Relaxed structures from a DFT study of these cases:
- an O vacancy with added 2 H near the interface of SiO2 on Si(001) (model 2)
- an O vacancy near the interface of SiO2 on Si(001) (model 2)

They can include metastable forms and reference structures, such as a clean host or a free molecule. Learned potentials proposed many of the starting structures, and made any amorphous part.

A periodic cell (H8O83Si167, charge +2), relaxed in r2SCAN:
258
Lattice="12.1738 0 0 0 12.1738 0 0.0833 -0.0539 29.9199" pbc="T T T"
H 12.139 8.172 0.073
Si 9.071 6.931 0.2
Si 7.014 10.734 0.525
Si 4.11 5.237 0.664
O 7.858 7.908 0.683
Si 0.93 0.393 0.813
O 8.615 5.549 0.918
H 3.52 1.223 1.127
Si 10.064 2.99 1.085
O 3.863 6.785 1.076
Si 11.162 7.74 1.087
Si 4.909 1.746 1.211
Si 0.026 4.082 1.213
O 2.032 11.406 1.162
Si 10.901 11.629 1.26
Si 7.308 8.836 1.927
O 2.967 9.082 1.916
Si 6.141 0.036 2.205
Si 8.732 4.575 2.226
Si 1.13 2.32 2.296
Si 4.735 3.744 2.366
Si 3.535 7.634 2.422
Si 9.908 1.129 2.485
Si 12.05 6.051 2.46
Si 10.976 9.634 2.464
Si 2.501 10.552 2.467
Si 6.732 4.263 3.531
Si 5.586 7.99 3.523
Si 7.916 0.65 3.638
Si 9.013 9.18 3.634
Si 4.351 11.489 3.62
Si 2.954 2.992 3.674
Si 1.777 6.655 3.716
Si 10.267 5.447 3.821
Si 0.609 10.214 3.841
Si 11.636 1.809 3.869
Si 6.127 6.114 4.899
Si 3.672 1.153 4.979
Si 7.299 2.469 4.991
Si 9.627 7.335 5.042
Si 4.926 9.701 5.021
Si 8.474 10.984 5.027
Si 2.392 4.818 5.053
Si 0.025 12.095 5.134
Si 10.968 3.648 5.161
Si 1.209 8.412 5.169
Si 4.279 5.477 6.311
Si 1.878 0.572 6.412
Si 5.476 1.83 6.352
Si 9.096 3.037 6.425
Si 7.84 6.705 6.418
Si 11.476 7.887 6.442
Si 3.08 9.095 6.411
Si 6.686 10.363 6.419
Si 10.316 11.543 6.417
Si 0.606 4.273 6.488
Si 4.875 3.658 7.719
Si 3.665 7.262 7.749
Si 6.077 0.013 7.751
Si 9.725 1.199 7.769
Si 1.244 2.401 7.774
Si 8.495 4.873 7.768
Si 12.139 6.088 7.82
Si 7.264 8.529 7.78
Si 10.919 9.722 7.792
Si 2.454 10.918 7.774
Si 7.904 0.601 9.118
Si 11.569 1.8 9.117
Si 3.053 3.058 9.116
Si 6.668 4.259 9.128
Si 1.81 6.73 9.13
Si 5.436 7.927 9.138
Si 9.086 9.138 9.145
Si 0.602 10.349 9.123
Si 4.259 11.597 9.119
Si 10.299 5.476 9.159
Si 12.183 -0.019 10.511
Si 3.652 1.227 10.496
Si 7.281 2.406 10.472
Si 10.94 3.616 10.47
Si 2.427 4.885 10.465
Si 6.08 6.102 10.478
Si 9.711 7.322 10.501
Si 1.202 8.542 10.516
Si 4.828 9.764 10.482
Si 8.516 10.967 10.508
Si 9.099 2.989 11.823
Si 0.576 4.282 11.805
Si 4.242 5.508 11.827
Si 6.649 10.41 11.814
Si 1.841 0.608 11.876
Si 5.467 1.823 11.872
Si 7.877 6.743 11.851
Si 11.52 7.968 11.863
Si 3.012 9.214 11.872
Si 10.361 11.552 11.883
Si 8.49 4.845 13.108
Si 9.724 1.183 13.237
Si 1.239 2.475 13.157
Si 4.891 3.684 13.183
Si 12.092 6.096 13.151
Si 3.645 7.351 13.155
Si 7.284 8.623 13.17
Si 6.021 -0.022 13.26
Si 10.969 9.755 13.321
Si 2.42 10.985 13.336
Si 1.761 6.753 14.409
Si 11.595 1.881 14.511
Si 3.068 3.069 14.522
Si 6.715 4.296 14.545
Si 10.24 5.463 14.498
Si 5.471 7.995 14.503
Si 7.861 0.55 14.594
Si 9.054 9.234 14.611
Si 4.259 11.529 14.75
Si 0.611 10.386 14.755
Si 2.538 5.008 15.72
Si 7.412 2.467 15.848
Si 6.317 6.239 15.815
Si 9.317 7.196 15.774
Si 10.977 3.698 15.87
Si 12.146 0.169 16.02
Si 3.666 1.3 15.968
Si 1.174 8.39 15.983
Si 4.846 9.596 16.124
Si 8.464 11.001 16.144
O 7.822 6.73 16.41
H 10.833 9.583 16.853
Si 11.174 8.127 16.97
Si 0.667 4.49 17.055
Si 4.208 6.052 17.058
Si 5.58 2 17.205
Si 9.348 2.605 17.221
Si 10.1 0.259 17.264
Si 3.212 8.247 17.324
Si 1.812 0.859 17.363
Si 6.74 9.963 17.552
H 0.28 5.689 17.855
O 5.361 3.369 18.052
H 2.205 11.86 18.186
O 6.032 0.864 18.26
Si 1.5 2.921 18.539
O 11.207 7.789 18.577
O 9.094 3.358 18.669
Si 4.285 4.386 18.712
O 3.01 8.542 18.923
O 2.939 3.533 19.02
Si 6.016 11.616 19.026
O 9.976 10.066 19.169
Si 7.215 8.392 19.398
Si 10.502 11.577 19.41
O 6.205 7.106 19.485
O 8.753 7.848 19.557
Si 10.217 8.539 19.622
O 4.524 11.383 19.616
O 0.521 2.861 19.823
O 12.074 11.644 19.846
O 4.867 4.914 20.118
Si 8.905 3.182 20.279
O 7.067 11.677 20.258
O 7.912 1.942 20.547
Si 2.951 8.33 20.538
H 6.905 9.219 20.585
O 9.648 -0.007 20.654
Si 5.37 6.346 20.675
O 2.323 0.007 20.803
O 10.336 2.852 20.94
Si 8.132 0.422 21.048
O 8.257 4.476 21.004
O 4.062 7.245 21.021
O 1.451 7.918 20.96
O 10.978 8.597 21.026
Si 3.665 11.276 20.983
Si 11.911 2.694 21.224
O 3.283 9.734 21.242
Si 0.75 12.05 21.183
O 0.145 1.241 21.795
O 11.766 6.31 21.796
Si 12.218 7.857 21.761
O 6.326 5.994 21.937
O 4.568 11.756 22.222
O 0.142 3.787 22.321
Si 7.348 4.781 22.328
O 0.657 10.895 22.282
H 7.95 0.278 22.493
O 6.579 3.417 22.768
Si 12.037 5.233 22.959
O 0.124 8.57 23.222
O 8.257 5.218 23.599
Si 12.228 10.156 23.572
O 1.18 5.743 23.722
Si 4.599 0.015 23.775
O 4.957 1.582 23.786
O 10.72 10.711 23.789
O 10.833 5.275 24.017
Si 6.122 2.633 24.114
O 3.142 11.897 24.417
Si 9.443 4.772 24.618
O 5.714 11.392 24.616
O 9.56 3.157 24.728
O 7.345 1.824 24.821
O 8.213 10.63 24.767
O 6.326 8.871 24.947
O 0.968 10.466 24.878
O 3.254 5.172 25.037
O 5.613 6.344 24.958
Si 9.735 11.075 25.021
O 5.528 3.731 25.131
O 9.684 0.518 25.23
Si 1.67 5.368 25.198
Si 6.731 10.384 25.335
Si 8.847 1.893 25.434
Si 4.764 5.085 25.515
Si 2.392 10.954 25.488
O 0.985 3.947 25.619
Si 6.059 7.593 25.879
O 3.324 9.687 25.874
O 9.226 5.439 26.082
O 1.294 6.589 26.201
O 10.308 10.163 26.229
O 2.911 2.392 26.596
O 7.395 7.236 26.717
O 0.449 1.528 26.825
Si 1.382 2.877 26.775
O 4.876 7.901 26.94
O 2.151 11.72 26.89
O 8.771 2.208 27.02
O 6.672 10.534 26.972
O 4.747 5.165 27.135
H 3.639 2.677 27.159
Si 8.294 6.016 27.268
Si 3.737 8.98 27.278
O 12.023 8.478 27.5
Si 1.101 7.412 27.582
Si 11.133 9.849 27.568
Si 0.905 0.202 27.67
O 7.327 4.81 27.782
O 2.434 8.277 27.928
O 12.005 11.185 27.872
O 5.448 2.919 28.09
O 1.142 3.668 28.154
Si 5.791 4.511 28.162
O 5.498 0.288 28.263
O 4.412 10.046 28.316
Si 5.821 10.861 28.333
O 9.288 0.129 28.498
Si 8.877 1.698 28.529
O 9.166 6.591 28.518
O 0.923 6.267 28.74
O 10.008 9.757 28.767
Si 5.869 1.666 29.033
O 1.274 0.719 29.171
O 7.463 1.791 29.306
Si 1.316 4.775 29.289
O 9.881 2.621 29.404
O 5.504 5.12 29.628
Si 9.392 11.065 29.571
O 2.883 4.708 29.761

A periodic cell (H8O83Si167, charge +1, net moment 1 μB), relaxed in r2SCAN:
258
Lattice="12.1738 0 0 0 12.1738 0 0.0833 -0.0539 29.9199" pbc="T T T"
H 12.115 8.191 0.055
Si 9.058 6.96 0.21
Si 7.022 10.757 0.547
Si 4.099 5.259 0.668
O 7.843 7.947 0.663
Si 0.926 0.421 0.819
O 8.59 5.588 0.931
H 3.515 1.24 1.124
Si 10.048 3.02 1.085
O 3.862 6.811 1.058
Si 11.155 7.766 1.09
O 2.036 11.435 1.141
Si 4.901 1.768 1.22
Si 0.011 4.106 1.216
Si 10.901 11.655 1.261
Si 7.308 8.852 1.942
O 2.979 9.113 1.884
Si 6.138 0.065 2.215
Si 8.723 4.601 2.231
Si 1.123 2.347 2.298
Si 4.728 3.769 2.369
Si 3.533 7.663 2.412
Si 9.909 1.163 2.479
Si 12.046 6.078 2.46
Si 10.985 9.666 2.465
Si 2.504 10.576 2.453
Si 6.728 4.285 3.534
Si 5.579 8.014 3.507
Si 7.919 0.676 3.636
Si 9.023 9.201 3.621
Si 4.343 11.51 3.616
Si 2.947 3.019 3.678
Si 1.787 6.688 3.7
Si 10.264 5.472 3.818
Si 0.627 10.236 3.827
Si 11.634 1.827 3.872
Si 6.12 6.14 4.896
Si 3.666 1.178 4.975
Si 7.297 2.492 4.991
Si 2.382 4.853 5.049
Si 9.63 7.363 5.043
Si 4.93 9.729 5.017
Si 8.482 11.008 5.017
Si 0.036 12.121 5.125
Si 10.961 3.671 5.156
Si 1.213 8.443 5.166
Si 4.281 5.495 6.307
Si 1.88 0.581 6.414
Si 5.475 1.846 6.351
Si 9.1 3.052 6.425
Si 7.846 6.719 6.403
Si 11.492 7.903 6.43
Si 3.094 9.108 6.402
Si 6.694 10.378 6.406
Si 10.324 11.556 6.402
Si 0.606 4.287 6.483
Si 6.085 0.031 7.742
Si 4.871 3.677 7.717
Si 3.671 7.286 7.745
Si 9.73 1.212 7.759
Si 1.239 2.417 7.769
Si 8.489 4.891 7.765
Si 12.132 6.105 7.816
Si 7.269 8.548 7.767
Si 10.927 9.744 7.778
Si 2.47 10.937 7.767
Si 7.914 0.609 9.111
Si 11.573 1.8 9.117
Si 3.055 3.059 9.114
Si 6.677 4.268 9.127
Si 1.822 6.732 9.12
Si 5.455 7.932 9.132
Si 9.098 9.139 9.123
Si 0.61 10.352 9.109
Si 4.274 11.593 9.116
Si 10.309 5.479 9.154
Si 12.188 -0.019 10.504
Si 3.658 1.228 10.489
Si 7.288 2.415 10.472
Si 10.936 3.621 10.468
Si 2.43 4.895 10.459
Si 6.086 6.115 10.482
Si 9.711 7.334 10.488
Si 1.211 8.554 10.501
Si 4.847 9.774 10.479
Si 8.516 10.969 10.485
Si 9.116 2.989 11.829
Si 0.591 4.272 11.794
Si 4.26 5.497 11.824
Si 11.528 7.961 11.848
Si 6.671 10.396 11.819
Si 1.847 0.597 11.87
Si 5.479 1.811 11.861
Si 7.902 6.744 11.856
Si 3.026 9.202 11.864
Si 10.354 11.534 11.863
Si 1.245 2.469 13.148
Si 8.499 4.852 13.123
Si 12.107 6.099 13.132
Si 3.66 7.35 13.147
Si 9.719 1.161 13.217
Si 4.904 3.671 13.176
Si 7.309 8.627 13.188
Si 10.965 9.747 13.31
Si 2.426 10.973 13.334
Si 6.025 12.146 13.253
Si 1.774 6.746 14.397
Si 11.597 1.845 14.47
Si 3.087 3.051 14.503
Si 6.733 4.276 14.545
Si 10.279 5.464 14.508
Si 5.494 7.973 14.501
Si 7.864 0.542 14.58
Si 9.078 9.236 14.657
Si 0.584 10.402 14.741
Si 4.26 11.527 14.742
Si 2.53 4.983 15.699
Si 10.982 3.639 15.838
Si 6.31 6.216 15.813
Si 9.292 7.199 15.807
Si 7.402 2.443 15.856
Si 12.159 0.177 16.017
Si 3.666 1.295 15.973
Si 1.171 8.423 15.954
Si 4.844 9.588 16.101
Si 8.467 11.019 16.147
O 7.823 6.704 16.448
Si 11.418 7.347 16.89
Si 0.723 4.284 16.991
Si 4.2 6.032 17.037
H 11.993 5.931 17.13
Si 10.098 0.292 17.224
Si 5.573 1.986 17.206
Si 9.347 2.609 17.197
Si 3.214 8.229 17.291
Si 1.839 0.796 17.382
Si 6.727 9.988 17.531
O 5.382 3.375 18.039
H 2.222 11.738 18.13
O 5.96 0.866 18.317
Si 1.551 2.846 18.568
O 9.118 3.355 18.663
Si 4.296 4.383 18.691
O 11.427 7.648 18.683
O 2.955 8.523 18.897
O 10.331 10.019 18.898
O 2.973 3.507 19.04
Si 5.978 11.601 19.037
H 0.121 7.539 19.123
Si 7.286 8.414 19.318
Si 10.583 11.591 19.311
O 8.873 7.886 19.352
O 6.276 7.139 19.493
Si 10.295 8.583 19.573
O 4.496 11.3 19.634
O 12.118 11.753 19.837
O 0.585 2.83 19.869
O 4.899 4.934 20.085
Si 8.935 3.136 20.261
O 7 11.651 20.295
O 7.993 1.855 20.514
Si 2.932 8.311 20.503
Si 5.402 6.359 20.644
H 7.143 9.2 20.562
O 9.613 11.927 20.567
O 2.348 0.028 20.858
O 10.368 2.804 20.922
O 1.39 7.87 20.869
Si 8.158 0.33 21.018
O 8.274 4.42 20.999
O 4.075 7.255 20.976
O 10.992 8.63 21
Si 3.651 11.238 21.007
Si 11.938 2.695 21.243
O 3.186 9.708 21.246
Si 0.768 12.091 21.205
O 11.713 6.344 21.818
Si 12.209 7.874 21.791
O 0.168 1.26 21.868
O 6.351 5.988 21.909
O 4.579 11.659 22.247
O 0.123 3.825 22.318
Si 7.352 4.758 22.308
O 0.625 10.895 22.254
H 8.044 0.214 22.472
O 6.572 3.4 22.735
Si 12.009 5.255 22.979
O 0.141 8.601 23.224
O 8.249 5.204 23.583
Si 12.221 10.197 23.578
O 4.966 1.558 23.729
O 1.152 5.791 23.719
Si 4.607 -0.008 23.781
O 10.706 10.721 23.786
O 10.809 5.293 24.032
Si 6.108 2.626 24.087
O 3.142 11.91 24.418
Si 9.418 4.773 24.629
O 9.552 3.16 24.725
O 5.713 11.399 24.653
O 7.333 1.837 24.807
O 8.205 10.624 24.77
O 0.966 10.511 24.87
O 3.242 5.218 25
O 5.615 6.341 24.951
O 6.315 8.873 24.954
Si 9.723 11.083 25.029
O 5.488 3.73 25.077
O 9.667 0.526 25.22
Si 1.662 5.407 25.196
Si 8.831 1.9 25.437
Si 6.729 10.38 25.364
Si 4.747 5.087 25.497
Si 2.391 10.984 25.503
O 0.972 3.984 25.602
Si 6.042 7.592 25.884
O 3.304 9.707 25.885
O 9.192 5.447 26.082
O 1.291 6.629 26.194
O 10.31 10.171 26.222
O 2.918 2.477 26.53
O 7.373 7.241 26.728
O 0.452 1.561 26.811
Si 1.38 2.915 26.762
O 4.843 7.897 26.923
O 2.152 11.766 26.891
O 8.755 2.221 27.014
O 6.683 10.525 26.993
O 4.728 5.153 27.111
H 3.62 2.621 27.175
Si 8.269 6.02 27.285
Si 3.727 8.993 27.29
O 12.017 8.505 27.491
Si 1.09 7.434 27.591
Si 11.127 9.875 27.576
Si 0.897 0.239 27.674
O 7.299 4.806 27.768
O 12.004 11.214 27.846
O 2.422 8.299 27.939
O 5.421 2.912 28.079
O 1.149 3.695 28.141
Si 5.763 4.504 28.156
O 5.501 0.29 28.261
O 4.42 10.049 28.317
Si 5.834 10.864 28.364
O 9.279 0.154 28.492
Si 8.866 1.721 28.534
O 9.147 6.593 28.523
O 0.907 6.279 28.728
O 10.001 9.79 28.763
Si 5.855 1.67 29.042
O 1.263 0.755 29.168
O 7.448 1.818 29.297
Si 1.303 4.79 29.298
O 9.866 2.656 29.393
O 5.481 5.129 29.609
Si 9.387 11.098 29.585
O 2.872 4.732 29.756

A periodic cell (H8O83Si167, charge +2), relaxed in r2SCAN:
258
Lattice="12.1738 0 0 0 12.1738 0 0.0833 -0.0539 29.9199" pbc="T T T"
H 12.121 8.19 0.058
Si 9.061 6.957 0.21
Si 7.025 10.754 0.544
Si 4.1 5.254 0.668
O 7.847 7.945 0.662
Si 0.928 0.416 0.817
O 8.591 5.588 0.937
H 3.517 1.234 1.133
Si 10.051 3.015 1.083
O 3.864 6.807 1.059
Si 11.159 7.763 1.088
O 2.039 11.431 1.14
Si 4.903 1.763 1.219
Si 0.014 4.1 1.214
Si 10.904 11.651 1.259
Si 7.311 8.85 1.939
O 2.98 9.108 1.887
Si 6.142 0.061 2.212
Si 8.726 4.595 2.231
Si 1.126 2.342 2.296
Si 4.731 3.764 2.368
Si 3.535 7.658 2.411
Si 2.507 10.573 2.45
Si 9.913 1.159 2.479
Si 12.048 6.073 2.457
Si 10.988 9.662 2.463
Si 6.73 4.279 3.533
Si 5.582 8.009 3.505
Si 7.923 0.671 3.633
Si 9.026 9.196 3.618
Si 4.348 11.505 3.612
Si 2.95 3.013 3.676
Si 1.788 6.683 3.698
Si 10.268 5.465 3.817
Si 0.629 10.231 3.824
Si 11.639 1.821 3.871
Si 6.122 6.134 4.892
Si 3.67 1.172 4.972
Si 7.301 2.486 4.988
Si 2.386 4.847 5.046
Si 9.633 7.358 5.039
Si 4.933 9.724 5.013
Si 8.486 11.003 5.013
Si 0.041 12.115 5.125
Si 10.966 3.664 5.154
Si 1.216 8.438 5.162
Si 5.479 1.84 6.346
Si 4.284 5.489 6.303
Si 1.887 0.574 6.413
Si 9.105 3.045 6.421
Si 7.849 6.714 6.398
Si 11.493 7.897 6.426
Si 3.096 9.104 6.397
Si 6.698 10.373 6.401
Si 10.327 11.55 6.399
Si 0.611 4.28 6.48
Si 6.091 0.025 7.737
Si 4.875 3.67 7.711
Si 3.675 7.282 7.738
Si 9.731 1.205 7.757
Si 1.243 2.409 7.766
Si 8.492 4.885 7.758
Si 12.136 6.1 7.81
Si 7.273 8.543 7.761
Si 10.93 9.739 7.774
Si 2.478 10.93 7.768
Si 7.916 0.601 9.111
Si 11.576 1.791 9.112
Si 3.06 3.048 9.109
Si 6.681 4.261 9.119
Si 10.311 5.474 9.145
Si 1.827 6.726 9.111
Si 5.459 7.93 9.125
Si 9.1 9.135 9.12
Si 0.613 10.346 9.105
Si 4.286 11.585 9.116
Si 2.438 4.889 10.447
Si 3.662 1.216 10.487
Si 7.284 2.409 10.468
Si 10.935 3.614 10.456
Si 6.092 6.112 10.468
Si 9.715 7.328 10.481
Si 1.221 8.548 10.494
Si 4.867 9.769 10.485
Si 8.519 10.961 10.488
Si 12.189 12.146 10.503
Si 9.115 2.981 11.818
Si 0.595 4.263 11.773
Si 4.268 5.494 11.808
Si 7.902 6.743 11.846
Si 11.534 7.959 11.836
Si 6.688 10.39 11.841
Si 1.85 0.58 11.866
Si 5.477 1.802 11.863
Si 3.036 9.204 11.854
Si 10.355 11.527 11.865
Si 1.241 2.461 13.127
Si 8.483 4.844 13.102
Si 12.118 6.091 13.108
Si 3.691 7.356 13.125
Si 9.702 1.155 13.213
Si 4.905 3.674 13.17
Si 7.339 8.61 13.211
Si 10.976 9.736 13.31
Si 2.431 10.959 13.339
Si 6.026 12.144 13.265
Si 11.599 1.816 14.443
Si 1.796 6.75 14.351
Si 3.082 3.035 14.481
Si 6.735 4.262 14.547
Si 10.279 5.445 14.463
Si 5.509 7.97 14.508
Si 7.861 0.535 14.598
Si 9.12 9.216 14.689
Si 0.585 10.386 14.748
Si 4.257 11.518 14.749
Si 2.57 5.007 15.658
Si 10.926 3.613 15.787
Si 6.325 6.203 15.808
Si 9.324 7.136 15.825
Si 7.387 2.438 15.882
Si 1.216 8.391 15.95
Si 12.143 0.171 16.018
Si 3.66 1.3 15.964
Si 4.864 9.587 16.105
Si 8.474 11.006 16.161
O 7.845 6.674 16.449
Si 0.668 4.373 16.852
Si 11.475 7.323 16.924
Si 4.223 6.034 17.041
Si 10.095 0.284 17.236
Si 5.548 1.972 17.224
Si 9.337 2.598 17.219
Si 1.789 0.938 17.344
H 12.124 5.851 17.27
Si 3.247 8.228 17.296
Si 6.74 9.972 17.544
O 5.297 3.329 18.088
O 5.941 0.833 18.305
H 2.159 12.022 18.283
Si 1.459 3.015 18.566
O 9.155 3.366 18.676
Si 4.272 4.408 18.711
O 11.481 7.644 18.693
O 2.956 8.518 18.892
O 10.333 10.001 18.886
Si 5.97 11.577 19.047
O 2.875 3.646 19.059
H 0.18 7.637 19.151
O 8.896 7.844 19.306
Si 7.31 8.395 19.319
Si 10.58 11.574 19.318
O 6.273 7.146 19.511
Si 10.296 8.568 19.567
O 4.489 11.263 19.631
O 0.459 2.949 19.823
O 12.115 11.735 19.837
O 4.895 4.946 20.095
Si 8.912 3.138 20.271
O 6.987 11.639 20.305
O 7.974 1.844 20.464
Si 2.919 8.31 20.503
H 7.225 9.187 20.564
O 9.6 11.915 20.56
Si 5.397 6.368 20.666
O 2.352 0.025 20.841
O 1.363 7.871 20.826
Si 8.147 0.332 21.012
O 10.318 2.799 20.987
O 8.234 4.423 20.984
O 4.06 7.256 20.978
O 10.978 8.624 20.997
Si 3.646 11.227 21.012
Si 11.899 2.729 21.248
Si 0.775 12.098 21.195
O 3.157 9.703 21.25
O 0.197 1.296 21.808
O 11.709 6.347 21.824
Si 12.201 7.875 21.791
O 6.34 5.995 21.927
O 4.577 11.648 22.244
O 0.118 3.839 22.325
Si 7.339 4.757 22.318
O 0.623 10.929 22.268
H 8.043 0.246 22.467
O 6.565 3.396 22.736
Si 12.006 5.267 22.997
O 0.157 8.617 23.207
O 8.255 5.2 23.576
Si 12.223 10.209 23.584
O 4.967 1.548 23.721
O 1.153 5.804 23.723
Si 4.607 -0.017 23.782
O 10.704 10.718 23.785
O 10.805 5.301 24.044
Si 6.104 2.619 24.091
O 3.141 11.903 24.414
Si 9.415 4.77 24.635
O 5.715 11.388 24.648
O 9.551 3.158 24.724
O 7.334 1.832 24.805
O 8.205 10.62 24.766
O 0.966 10.511 24.877
O 3.245 5.221 24.994
O 5.624 6.33 24.956
O 6.317 8.864 24.953
Si 9.721 11.079 25.032
O 5.481 3.72 25.079
O 9.667 0.523 25.218
Si 1.667 5.411 25.2
Si 8.831 1.897 25.438
Si 6.731 10.371 25.363
Si 4.746 5.081 25.501
Si 2.393 10.984 25.509
O 0.972 3.987 25.595
Si 6.043 7.586 25.887
O 3.304 9.706 25.89
O 9.184 5.444 26.084
O 1.296 6.629 26.2
O 10.311 10.168 26.222
O 2.919 2.487 26.512
O 7.372 7.242 26.737
O 0.452 1.562 26.809
Si 1.38 2.916 26.754
O 4.838 7.889 26.92
O 2.156 11.771 26.892
O 8.753 2.217 27.015
O 6.685 10.521 26.991
O 4.724 5.147 27.114
H 3.614 2.596 27.17
Si 8.265 6.017 27.291
Si 3.728 8.989 27.293
O 12.019 8.503 27.493
Si 1.092 7.433 27.597
Si 11.129 9.873 27.576
Si 0.896 0.24 27.673
O 7.297 4.802 27.77
O 12.005 11.213 27.843
O 2.423 8.299 27.946
O 5.423 2.906 28.08
O 1.155 3.696 28.135
Si 5.761 4.498 28.157
O 5.504 0.284 28.261
O 4.425 10.042 28.319
Si 5.836 10.859 28.363
O 9.28 0.149 28.491
Si 8.866 1.716 28.534
O 9.15 6.586 28.526
O 0.908 6.277 28.732
O 10.005 9.787 28.765
Si 5.857 1.665 29.041
O 1.262 0.756 29.167
O 7.45 1.813 29.301
Si 1.306 4.787 29.295
O 9.868 2.65 29.393
O 5.482 5.122 29.612
Si 9.389 11.095 29.583
O 2.872 4.726 29.761
